PET-MAD-S 1.6 (machine-learned potential) gives rock-salt TiN in Fm-3m (+2% biaxial strain in the (110) plane, other dimensions held) an energy relative to the unstrained structure of 13.62 meV atom⁻¹ and an avg. in-plane stress (+ = tension) of 10.97 GPa.
DFT (PBE) predicts that RuCoNiSi6 in P3m1, No. 156 has a lattice parameter along the a axis of 3.839 Å, a c-axis length of 9.693 Å, a density ρ of 5.198 g/cc, an average nearest-neighbour interatomic distance of 2.333 Å, a minimum first-shell coordination distance d_min of Ru of 2.404 Å and a longest center-to-vertex distance in the Ru coordination polyhedron of 2.526 Å.
MACE-MPA-0+D3(BJ) (machine-learned potential) predicts that indium(II) telluride in P63/mmc, No. 194 has a c44 of 8.59 GPa and a Poisson's ratio (Voigt–Reuss–Hill average) of 0.279.
PET-MAD-S 1.6 (machine-learned potential) predicts that WTiO4 in I-4m2 (-1% biaxial strain in the (001) plane) has an energy relative to the unstrained structure of 4.485 meV atom⁻¹ and an avg. in-plane stress (+ = tension) of -6.646 GPa.
DFT (PBEsol) predicts that CrPdOSe in Pm (+1.5% uniaxial strain along [100]) has a magnetic moment per atom of 0.00 μB/atom.
DFT (PBEsol) predicts that a 2D sheet of GeBiSbTe4 has a calculated direct band gap of 0.612 eV.
PET-OMat-S (machine-learned potential) predicts that Li3AuCl4 in I4/mmm, No. 139 (remark: without LO-TO splitting) has an ω_max(Γ) of 234 1/cm.
DFT (PBE) gives Sc5AlN6 in C2/m, No. 12 an average volume per atom of 11.0 Å³/atom.
DFT (r2SCAN) gives Sc2GaAl2N5 in R-3m (remark: doubtful: it includes the strain energy of another functional's geometry) an enthalpy of formation of -1.45 eV atom⁻¹.
DFT (PBE) gives Ca2PbTiO6 in I4/m, No. 87 a calculated Eg of 1.68 eV.
MACE-MPA-0 (machine-learned potential) gives Ba2ZrPbO6 in Fm-3m, No. 225 ((111) in-plane biaxial strain of -1%) an average volume per atom of 15.7 Å³/atom.
TPSS predicts that HfSi3C4 in P3m1, No. 156 has a calculated Eg of 1.15 eV.